Simulation summary

Q: What does r2SCAN+rVV10 give for CuCsCl6 (P-1)?
A: The energy offset between the first and second valence bands is 0.40 eV.

Task: estimate the DFT-r2SCAN result for barium metavanadate (BaV2O6) (C2/m).
Answer: energy offset between the first and second valence bands 0.00 eV

Q: What does r2SCAN+rVV10 give for InRbCs2O3 (C2/m)?
A: The energy offset between the first and second valence bands is 0.01 eV.

Q: What does r2SCAN+rVV10 give for Rb3At2Br (Immm)?
A: The energy offset between the first and second valence bands is 0.02 eV.